Calculated properties

crystal	space group	case	theory	remark	result
the reaction Mo(CH2CHCH2)4* → Mo(CH2CHCH2)3* + CH2CHCH2* on Mo(110) precovered with 2.9 CH2CHCH2 per nm²	-	1.75 nm² cell	r2SCAN+rVV10//rev-vdW-DF2	the same calculation in rev-vdW-DF2 missed its lab check on clean surfaces' barriers; the layer rearranges into a higher form than its reference, and a lower one may exist; the search may have missed a lower arrangement of the layer; any barrier to entering the layer is left out; no saddle, and the path may rise further	barrier along the proposed path, relative to the gas-phase reactant -0.94 eV
an O vacancy in amorphous In-Hf oxide (In:Hf = 5:1)	-	-	HSE06 (relaxed in HSE06)	a learned potential made the glass; probably too shallow; leaves out levels buried in the valence band; some of its traps are shallow in r2SCAN, and may ionise in a larger cell	standard deviation across sites of the occupied Kohn–Sham defect state energy, in the 0 charge state 0.37 eV
MgZn7Se8	F-43m	Hf on Mg's site, an ordered alloy	DFT-HSE06	spin-orbit coupling matters here, and is left out; less sure for a partly filled d or f shell; the host's gap may be too narrow	charge-state transition level (+2/+1) referenced to the VBM 1.82 eV; charge-state transition level (+2/+1) under the CBM 0.67 eV
amorphous In-Ga oxide (In:Ga = 1:5)	-	O atom (bonded to 3 Ga; 1.98 Å from the defect) at an O vacancy with two H 4.2 and 7.2 Å away (charge +2; as one H on metal and a hydroxyl; the missing O was bonded to 3 Ga; the metals nearest to the vacant site are Ga at 1.9 Å, Ga at 2.2 Å, Ga at 2.3 Å, Ga at 3.0 Å and Ga at 3.0 Å)	LAK on r2SCAN geometries	such values missed their lab check; a learned potential made the glass	NQCC C_Q for ¹⁷O 5.59 MHz
H$_3$O⁺-mediated Si–N hydrolysis in the SiN_x cluster model Si(NHSiH$_3$)F$_2$-NHSiH$_3$ in aqueous acid	-	etchant conc. 1 M, 3 added explicit waters, 2nd alternate to the lowest path located, associative type	ωB97M-V/SMD//B3LYP-D4	this method missed its lab check; ωB97M-V's Si-N barriers are far below those from measured etch rates	Gibbs free energy barrier at 25 °C (largest rise from the reactants or any preceding minimum) 60.0 kJ mol⁻¹
bare Cu$_2$O(111) surface	-	surface Cu atom (bonded to O, and to O of the adsorbate; 0.5 Å below the adsorbate-free surface's top heavy atom; one of 2 alike) beside reacted 2,2,6,6-tetramethyl-3,5-heptanedione (enol) (split into C11H19O2 (on Cu) and H (on O)), at a coverage of 0.81/nm²	r2SCAN on r2SCAN+rVV10 geometries	another termination may be more stable; the surface is metastable, as it has a lower form; includes a rearrangement of the slab; other products may be lower	ground-state Bader charge of Cu 0.61 e; final-state Bader charge of Cu, including the core-hole charge 1.18 e; difference between the highest and lowest initial-state Cu 2p3/2 shifts of like atoms 0.25 eV
wurtzite AlN	-	iron-for-aluminum substitution (FeAl), charge 0, spin 5/2, about C3v symmetry, nucleus: N with 3 Al at 1.88 to 1.89 Å and 1 Fe at 1.95 Å, 1.95 Å from the atom with the most spin, mean of 3 alike	r2SCAN on HSE06 geometries	-	¹⁴N nuclear quadrupole coupling constant 0.30 MHz; site spin magnetisation (Voronoi-cell integration) 0.193 electrons
amorphous Al3O3N	-	one Kr atom, at one cell's bottleneck, in a ring of 6 Al, 3 N and 3 O atoms, centred 1.59 Å from the nearest atom of the undisturbed glass, closest contact Kr to Al 2.43 Å	r2SCAN on r2SCAN+rVV10 geometries	not checked against measurements; a learned potential made the glass; bonds of the glass change; one of the path's saddles is unconfirmed, so the barrier may be too low; a lower path may be missing	permeation activation energy E$_P$ (maximum along the most favorable pathway through the glass, measured from the free gas) 7.03 eV; migration barrier from the lowest-energy site to the highest saddle point on the most favorable path through the glass 5.07 eV
a-Ga-Zn-O (cation ratio Ga:Zn = 5:1)	-	O atom (bonded to 3 Ga at 1.83 to 2.08 Å), quenched structure 7, no defects	LAK on r2SCAN geometries	such values missed their lab check; a learned potential made the glass	NQCC C_Q for ¹⁷O 5.36 MHz
monoclinic HfO$_2$(001) slab confined between the (001) faces of two Ti$_3$AlC electrodes	-	O atom (bonded to 4 Hf at 2.11 to 2.37 Å; 3.7 Å from the defect's centre; 4.3 Å into the monoclinic HfO2(001) from the electrode's outer plane) at H on O's site (1.6 Å into the monoclinic HfO2(001) from the electrode's outer plane) in a stack	PBEsol ΔSCF on r2SCAN geometries	atoms' shifts narrowly missed their lab check; one small model of the interface; the stack's own moments are left out; the oxide's binding energies are probably too high	Fermi-level-referenced O 1s binding energy (calibrated with one measured line) 531.75 eV
rhombohedral LaAlO$_3$	-	fluorine–calcium defect pair (FO–CaLa), global-minimum configuration found for each charge state	HSEsol	rough, as the host's stress is far from linear; depends on the cell's size; not checked against measurements	relaxation volume (charge state +1, electron reservoir at the VBM) -1.2 Å³; relaxation volume of the defect with charge +1, electron chemical potential at the CBM -2.9 Å³
gaseous SiCl2(NCMe)	-	name: (acetonitrile)dichlorosilicon	binary-encounter-Bethe (BEB) theory on G0W0 levels//ωB97X-D3(BJ)	not checked against measurements	peak position of the electron-impact ionization cross section 66 eV
Ag	Fm$\bar{3}$m, No. 225	titanium on a silver site at a coherent twin boundary (CTB) on (111)	DFT-r2SCAN	not checked against measurements	segregation energy at the site closest to the fault plane (negative = bound) 0.054 eV; E$_{seg}$ at the most stable site near the fault, negative for binding 0.003 eV
Si3≡Si• dangling bond near the HfO$_2$/Si(001) interface	-	0.6 Å into the Si from interface 1, the upper (001) face of Si against HfO2, total charge 0, reaction: Si-H + NH3 → Si-NH2 + H2	r2SCAN+rVV10 + transition-state theory with a kT/h prefactor	one path at one site in one model; the bonds that change differ from those named; not checked against measurements	log10 k$_f$ (k$_f$ in s⁻¹, ZPE-corrected) at 125 °C 9.6; log10 k$_f$ (k$_f$ in s⁻¹, ZPE-corrected) at 400 °C 11.2; log10(k$_{rev}$/s⁻¹) with zero-point energy correction at 125 °C 5.4; log10(k$_{rev}$/s⁻¹) with zero-point energy correction at 400 °C 8.7
diamond(111), with one H on each top C atom	-	etch step (*C)3CH + HF(g) → (*C)3CF + H2(g) (HF replacing H), 0.88 nm² cell	HSE06-D3(BJ)//r2SCAN+rVV10	its k-points omit Γ, so the gap may be too wide	slab LUMO energy vs. vacuum after reaction, with any gas-phase product removed -0.92 eV
4H-polytype SiC(0001) with an OH on every top-layer Si	-	reaction O-H* + WF6 → O-WF5* + HF (first ligand exchange), A = 0.98 nm² per surface cell	rev-vdW-DF2//r2SCAN+rVV10	r2SCAN+rVV10 missed its lab check on barriers; a lower path may exist; on the hexagonally stacked one of this polytype's two terraces	activation energy from the adsorbed state 0.96 eV; TS energy vs. separated reactants 0.75 eV; reverse barrier (from the adsorbed state) 0.77 eV; energetic span δE, max(E$_j$ − E$_i$) with state j after state i, desorption included 0.96 eV